gaseous ZrF(OH)3⁺, doublet, cation of: fluorotrihydroxozirconium
functional: ωB97X-D3(BJ)
zirconium–fluorine distance: 1.873 angstrom
minimum Zr–O distance between central atom and ligand: 1.868 angstrom
longest Zr–O distance from the central atom to a ligand: 2.034 angstrom
minimum bond angle θ(F–Zr–O): 114 deg
∠(F–Zr–O)_max: 119 deg
θ_min(O–Zr–O): 68 deg

gaseous ZrF(OH)2⁺, singlet, cation of: fluorodihydroxozirconium
functional: ωB97X-D3(BJ)
zirconium–fluorine distance: 1.867 angstrom
centre-to-ligand Zr–O distance: 1.860 angstrom
F–Zr–O angle: 112 deg
oxygen–zirconium–oxygen angle: 113 deg

intermediate in the insertion reaction ZrF4 + SiH2 → Zr(SiH2F)F3 in the gas phase, in the singlet state, with the new bonds and those yet to be cleaved
functional: ωB97X-D3(BJ)
scissile Zr–F bond distance: 2.35 angstrom
Mayer bond order of the reaction's scissile Zr–F bond: 0.23
d(Zr–Si) for the bond formed by the reaction: 2.64 angstrom
Mayer bond order of the new Zr–Si bond made by the reaction: 0.82
d(Si–F) for the bond formed by the reaction: 1.72 angstrom
Mayer bond order of the new Si–F bond made by the reaction: 0.78

gaseous ZrF3, name: zirconium trifluoride
functional: ωB97X-D3(BJ)
centre-to-ligand Zr–F distance: 1.913 angstrom
fluorine–zirconium–fluorine angle: 120 deg

ZrF4 + CH3OH → Zr(CH3O)F3 + HF TS (protolysis, gas phase), on the S = 0 spin surface
functional: ωB97X-D3(BJ)
breaking Zr–F bond length: 2.29 angstrom
Mayer bond index of the breaking Zr···F bond: 0.34
breaking H–O bond length: 1.34 angstrom
Mayer bond index of the breaking H···O bond: 0.29
forming Zr–O bond length: 2.04 angstrom
Mayer bond order of the forming Zr-O bond: 0.65

gaseous ZrF4(NHMe2)
functional: PBE0-D3(BJ)
R(Zr-F), central atom-ligand: 1.916 angstrom
R(Zr-N), central atom-ligand: 2.442 angstrom
intrinsic atomic orbital charge on the central Zr: 1.92 e
q_Bader(Zr), central atom: 2.78 e

intermediate in the insertion reaction ZrF4 + SiCl2 → Zr(SiCl2F)F3 in the gas phase, in the singlet state, with the new bonds and those yet to be cleaved
functional: ωB97X-D3(BJ)
scissile Zr–F bond distance: 2.30 angstrom
Mayer bond order of the reaction's scissile Zr–F bond: 0.24
d(Zr–Si) for the bond formed by the reaction: 3.14 angstrom
Mayer bond order of the new Zr–Si bond made by the reaction: 0.04
d(Si–F) for the bond formed by the reaction: 1.73 angstrom
Mayer bond order of the new Si–F bond made by the reaction: 0.78

gaseous ZrF3(NH2), name: amidotrifluorozirconium
functional: ωB97X-D3(BJ)
centre-to-ligand Zr–F distance: 1.909 angstrom
zirconium–nitrogen distance: 2.019 angstrom
θ_min(F–Zr–F): 108 deg
largest ∠F–Zr–F: 114 deg
minimum bond angle θ(F–Zr–N): 108 deg
∠(F–Zr–N)_max: 110 deg

gaseous ZrFCl2⁺, singlet, cation of: dichlorofluorozirconium
functional: ωB97X-D3(BJ)
zirconium–fluorine distance: 1.840 angstrom
centre-to-ligand Zr–Cl distance: 2.251 angstrom
chlorine–zirconium–chlorine angle: 111 deg
Cl–Zr–F angle: 111 deg

gaseous ZrF(OMe)3
functional: PBE0-D3(BJ)
R(Zr-F), central atom-ligand: 1.926 angstrom
R(Zr-O), central atom-ligand: 1.915 angstrom
intrinsic atomic orbital charge on the central Zr: 1.69 e
q_Bader(Zr), central atom: 2.67 e

gaseous ZrFCl⁻, doublet, anion of: chlorofluorozirconium
functional: ωB97X-D3(BJ)
remark: a ground state's spin is unsure
zirconium–fluorine distance: 1.970 angstrom
zirconium–chlorine distance: 2.444 angstrom
Cl–Zr–F angle: 175 deg